{"formula": "Co₅Ni₄", "sg": "I4/mmm, tetragonal", "case": "shear strain of +1.5% between the [001] and [110] directions", "xc": "GGA-PBEsol", "total magnetic moment per atom [μB/atom]": 1.17}
{"formula": "Fe₃PtSb₁₂", "sg": "R-3, rhombohedral", "xc": "GGA-PBE", "total magnetic moment per atom [μB/atom]": 0.12}
{"formula": "CaMoMnP₂", "sg": "I-4m2, tetragonal", "case": "lattice parameters set to CaCrMnP₂ values", "xc": "MS-PBEl", "total magnetic moment per atom [μB/atom]": 0.55}
{"formula": "LiFeHfTiO₆", "sg": "R3, rhombohedral", "xc": "HSE", "total magnetic moment per atom [μB/atom]": 0.50}
{"formula": "RuTiTaO₆", "sg": "P4₂nm, tetragonal", "case": "-1.5% equibiaxial strain in (001), other strain components zero", "xc": "HSE", "total magnetic moment per atom [μB/atom]": 0.11}
{"formula": "Hf₂ZrVN₄", "sg": "Pmmm, orthorhombic", "case": "at 6 GPa", "xc": "HSE", "total magnetic moment per atom [μB/atom]": 0.25}
{"formula": "LuMoO₄", "sg": "C2/c, monoclinic", "xc": "vdW-DF", "total magnetic moment per atom [μB/atom]": 0.17}
{"formula": "Co₃Mo₂Al", "sg": "P4/mmm, tetragonal", "case": "lattice parameters set to Ti₃Mo₂Al values", "xc": "PBEsol+SOC", "total magnetic moment per atom [μB/atom]": 0.86}